Compound, Space group, Case, Functional, Remark, Result
Ir(CO)3 adsorbed on Ir(100), -, -, rev-vdW-DF2, -, net Bader charge on the adsorbate -0.23 e; work function change on adsorption (one adsorbate per 1.19 nm²) 0.24 eV; highest harmonic wavenumber of the adsorbate 2024 cm-1
m-ZrO₂, -, "Tc_Zr, charge +1, spin 1, about C1 symmetry, nucleus: O with 1 Tc at 2.13 Å, 3 Zr at 2.20 to 2.31 Å and 1 O at 2.42 Å, 2.13 Å from the atom with the most spin", PBEsol on HSE06 geometries, -, isotropic ¹⁷O hyperfine coupling a 0.67 MHz; axial ¹⁷O hyperfine coupling b (A∥ = a + 2b) 2.44 MHz; quadrupole coupling eQVzz/h of ¹⁷O -3.91 MHz; net spin on the atom (in its Voronoi cell) 0.013 electrons
wurtzite AlN, -, "Zn_Al, charge 0, spin 1/2, about C3v symmetry, nucleus: Zn with 4 N at 1.97 to 2.23 Å, part of the defect, 2.23 Å from the atom with the most spin", r2SCAN on HSE06 geometries, the isotropic part lacks core polarization, isotropic ⁶⁷Zn hyperfine coupling a -40.8 MHz; axial ⁶⁷Zn hyperfine coupling b (A∥ = a + 2b) 9.04 MHz
amorphous In-Zn oxide (In:Zn = 1:3), -, "O atom (bonded to 1 In and 2 Zn; to 1 In and 3 Zn without the defect; 2.95 Å from the defect) at an O vacancy with one H 3.5 Å away (charge -1; as H on metal; the missing O was bonded to 1 In and 3 Zn; the metals nearest to the vacant site are Zn at 1.5 Å, Zn at 2.0 Å, Zn at 2.1 Å, In at 2.1 Å and In at 3.5 Å)", LAK on r2SCAN geometries, "such values missed their lab check; a learned potential made the glass; it may ionize in a larger cell; metals trap two of the electrons, and in HSE06 such forms are almost never as stable as charge +1", quadrupole coupling C_Q of ¹⁷O -2.86 MHz
monoclinic HfO2, P21/c, "Ti on Hf's site next to interstitial N, net spin 0 μB at charge +1 and 1 μB at charge 0, in a metastable form at charge 0", DD-r2SCAN, "one charge is never the lowest (negative U); the host also self-traps holes; such barriers missed their lab check, and real ones can be far lower", classical capture barrier from the configuration-coordinate curves (hole capture at charge 0) 2.41 eV; Marcus capture barrier (hole capture at charge 0) 2.12 eV
Si self-diffusion along the Σ19 (331)[1-10] symmetric tilt grain boundary in diamond-cubic Si, -, in the 0 charge state, DD-PBE0, not checked against measurements; not relaxed in its magnetic state; its electronic state is unsure, formation energy of the Si vacancy 2.87 eV
TiC, Fm3̄m, "neutral V_Ti, chemical-potential range limited by precipitation of the pure elements or by vacancies forming spontaneously, without other compounds as competing phases", RPBE on r2SCAN geometries, not checked against measurements; the vacancy reconstructs, formation energy (Ti-rich) 4.05 eV; formation energy (C-rich) 3.55 eV
"(0001) surface of α-Al₂O₃, hydroxylated with 15.3 bridging OH per nm²", -, "reaction O-Si(OEt)3* + H2O → O-Si(OH)(OEt)2* + EtOH (co-reactant's ligand exchange; following O-H* + Si(OEt)4 → O-Si(OEt)3* + EtOH; the grafted Si is bonded to one O of the surface), simulation box cross-sectional area: 1.37 nm2", transition-state theory on rev-vdW-DF2//r2SCAN+rVV10, r2SCAN+rVV10 missed its lab check on barriers, "log10 of the rate constant of crossing the barrier in s⁻¹ (from the adsorbed state, 300 °C) -2.3; log10 of the rate constant of crossing the barrier in s⁻¹ (from the adsorbed state, 400 °C) -0.4"
cleavage of SiH₂I₂* into SiHI₂* + H* on a tetragonal WSi₂(112) slab terminated by Si and pre-covered by 9.6 CO per nm², -, slab area 1.24 × 10⁻¹⁴ cm² per cell, RPBE//rev-vdW-DF2, "the surface itself rearranges; the layer rearranges into a lower form than its reference; an adsorbed state may be short-lived; the layer has a lower arrangement that the search missed; counts from the reactant's rearranged layer; the search may have missed a lower arrangement of the layer; may include a further rebuilding of the surface; the layer is metastable; only an estimate, as no saddle converged; the reactant is unbound in this method, so this means little; the top lies below the separated reactants or products", activation barrier from the adsorbed reactant 1.64 eV
"Hf₀.₅Zr₀.₅O₂:(Sc,H) in the polar Pca2₁ phase, 6.25% cation-site Sc and 3.12% anion-site H", -, "cell relaxed to zero stress, single Hf₁₅Zr₁₅Sc₂O₆₂H₂ SQS, all units switched together through Pbcm, oxygen penetrating the cation planes", r2SCAN+rVV10, this method missed its lab check; real films switch at far lower fields, intrinsic coercive field from the path's steepest slope (forward) 15.0 MV/cm; intrinsic coercive field from the path's steepest slope (backward) 14.8 MV/cm
bixbyite In₂O₃, -, "Al_In-Mg_In, charge 0, spin 1/2, on the In site with 6 O at a mean 2.18 Å and the In site with 6 O at a mean 2.19 Å, about C1 symmetry, nucleus: In with 6 O at 2.10 to 2.28 Å, 4.67 Å from the atom with the most spin", PBEsol on HSE06 geometries, "a lower, rearranged state exists; the isotropic part lacks core polarization", isotropic ¹¹⁵In hyperfine coupling a -60.1 MHz; axial ¹¹⁵In hyperfine coupling b (A∥ = a + 2b) 3.80 MHz
the gas-phase ligand exchange TiH3I + AlH3 → TiH4 + AlH2I, -, -, collision-limit rate theory on ωB97M-V//ωB97X-D3(BJ), "not checked against measurements; no saddle was found, and the real rate may be far lower; the pair may be trapped as a complex", "log10 of an upper bound on the rate constant in cm³ molecule⁻¹ s⁻¹ (100 °C, high-pressure limit) -15.1; log10 of an upper bound on the rate constant in cm³ molecule⁻¹ s⁻¹ (200 °C, high-pressure limit) -13.9; log10 of an upper bound on the rate constant in cm³ molecule⁻¹ s⁻¹ (300 °C, high-pressure limit) -13.1; log10 of an upper bound on the rate constant in cm³ molecule⁻¹ s⁻¹ (400 °C, high-pressure limit) -12.5"
amorphous In-Ga oxide (In:Ga = 1:2), -, "Ga atom (bonded to 5 O; 3.99 Å from the defect) at interstitial H (charge +1; as a hydroxyl; nearest metals Ga at 2.4 Å, Ga at 2.4 Å, Ga at 3.0 Å, Ga at 3.1 Å and In at 3.4 Å)", DFT (r2SCAN), such values missed their lab check; a learned potential made the glass, quadrupole coupling C_Q of ⁷¹Ga 8.4 MHz; field-gradient asymmetry η 0.77
gaseous PtH3F3, -, -, ωB97M-V//ωB97X-D3(BJ), "a species has a lower, rearranged form", ground-state spin multiplicity 3
"elementary step SiH₂I₂* → SiHI₂* + H* on the Si-precovered (7.6 per nm²) Si-terminated IrSi(011) surface, axes b < a < c", -, slab area 1.57 × 10⁻¹⁴ cm² per cell, RPBE//rev-vdW-DF2, -, reverse activation barrier from the separately adsorbed products 1.96 eV; energy of the transition state relative to the gas-phase reactant 0.55 eV
gas-phase ligand exchange AlF3 + Al(N(CH3)2)3 → Al(N(CH3)2)F2 + Al(N(CH3)2)2F, -, -, ωB97X-D3(BJ), -, Al-N distance (new bond in the first product) 1.75 Å; Al-N Mayer bond order (new bond in the first product) 1.23; Hirshfeld charge on the Al in the first product 0.73 e; Al-F distance (new bond in the second product) 1.66 Å; Al-F Mayer bond order (new bond in the second product) 1.05; Hirshfeld charge on the Al in the second product 0.64 e
"metal-insulator-metal stack (monoclinic HfO₂(001), Ti₃AlC(001) electrodes)", -, Hf atom (bonded to 5 O at 2.07 to 2.72 Å and 1 C at 2.20 Å; bonded to the added C; 2.7 Å into the monoclinic HfO2(001) from the electrode's outer plane) at C on O's site (1.5 Å outside the electrode's outer plane) in a stack, r2SCAN ΔSCF, "atoms' shifts narrowly missed their lab check; one small model of the interface; atoms move off their sites; the stack's own moments are left out; without the defect, a final state screened by an electron from the metal, up to 1 eV under the poorly screened one; a final state screened by an electron from the metal, up to 1 eV under the poorly screened one; the frozen core made Hf's shifts 21% too large in test molecules", core-level Hf 4f binding-energy shift (relative to the same atom without the defect) -0.74 eV
reaction Hf(N(CH3)2)(Cp)* → Hf(Cp)* + N(CH3)2* on Hf/N-terminated HfN(100), -, -, optB88-vdW//rev-vdW-DF2, the same calculation in rev-vdW-DF2 missed its lab check, activation barrier from the adsorbed reactant 1.63 eV
4H-SiC, P63mc, "O on C's site next to S on C's site, 4H polytype, charge +2, on the C site with 4 Si at 1.89 Å, atom: Si with 2 C at 1.87 to 1.88 Å, 1 O at 1.95 Å, 1 Si at 2.41 Å and 1 S at 2.46 Å, 2.0 Å from the defect", r2SCAN ΔSCF, such values missed their lab check; the frozen core may make Si's shifts 10 to 20% too large, core-level Si 2p binding-energy shift (relative to the same site in the perfect crystal) 1.23 eV; core-level Si 2p binding-energy shift (relative to the mean over Si's sites in the perfect crystal) 1.25 eV; initial-state part of the Si 2p shift (relative to the same site in the perfect crystal) 1.47 eV; final-state (screening) part of the Si 2p shift (relative to the same site in the perfect crystal) -0.24 eV
Ge dangling bond back-bonded to three Ge atoms near the nitrided GeO₂/Ge(001) interface, -, "0.9 Å into the Ge from interface 2, total charge 0, reaction: Ge• + H2 → Ge-H + H", LC-ωPBE, one path at one site in one model; not checked against measurements, reaction energy from separated reactants to separated products 1.38 eV
"hydroxylated α-cristobalite SiO₂(101) (single silanols, 4.9 OH/nm²)", -, "band of the Si-O stretch of O bonded to Hf and Si (mixed with the Hf-O stretch of O bonded to Hf and Si; one mode per cell) at the reacting site before the step O-HfCl3* + H2O2 → O-HfCl2(OOH)* + HCl (earlier: HfCl4 binds at O-H and loses Cl as HCl), computational cell 1.6 nm² in area", DFT (PBEsol), not checked against measurements, "infrared intensity (per cell, field normal to the surface) 340 km/mol"
a (110) superlattice of perovskite SrTiO3 and SrHfO3, -, "3 and 1 cation planes in turn, stress-free, space group P21, pseudocubic axes a ≤ b", PBEsol on r2SCAN+rVV10 geometries, not checked against measurements, mean Born effective charge of Hf along a 6.72 e; mean Born effective charge of Hf along b 6.69 e; mean Born effective charge of Hf along c 5.76 e; mean Born effective charge of O along a -3.05 e; mean Born effective charge of O along b -3.09 e; mean Born effective charge of O along c -2.83 e
1L-TaOF₂ in the NbOI₂-type phase, -, "nonpolar reference, fully relaxed", r2SCAN+rVV10, not checked against measurements; it has no polar well, energy relative to the polar form 0.0 meV per 8-atom cell
NiSi, Pnma, "Pt_Ni–O_Ni pair (with O off-center), MnP-type, 96-site supercell, r = 2.84 Å (lattice-site spacing 2.65 Å), sharing 1 host neighbour(s), O beside 3 Si atoms", RPBE on rescaled r2SCAN geometries, "not checked against measurements; may include binding to the vacancy beside O; the interaction reaches far, so further shells and periodic images may matter", binding energy (positive if they attract) 0.087 eV